[r2SCAN] Fe4PdRh in F-43m: reflectance dip wavelength = 530 nm, dip reflectance = 54 %
[r2SCAN+rVV10] Na2PuSnTe4 in P2/m: DOS at EF with SOC = 0.51 per eV per atom
[r2SCAN+rVV10 shifted to the HSE06 gap] Bi3Rb3S8U in R-3m: ordinary index no at 589 nm (E ⊥ c) = 2.61, refractive index along the c axis at 589 nm = 2.34
[r2SCAN] AuRh3Sc4 in P4/mmm: 400–700 nm absorption cross section per volume of a sphere in water in the small-particle limit = 24 μm²/μm³, 700–1350 nm absorption cross section per volume of a sphere in water in the small-particle limit = 5.5 μm²/μm³